First-principles data

1. O-vacancy center near the interface of a nitrided SiO2 gate dielectric on polar-oriented 4H-SiC, 0.6 Å into the amorphous SiO2 from interface 2, the C face, (000-1), of 4H-SiC against nitrided SiO2, total charge 0, reaction: Si-C + H2O → Si-OH + H-C: HISS (remark: one path at one site in one model; an end point may not be fully relaxed; may include a change elsewhere in the stack; not checked against measurements) energy of the transition state relative to the neutral site alone and H2O in the gas 1.22 eV, energy of the final state relative to the neutral site alone and H2O in the gas -0.98 eV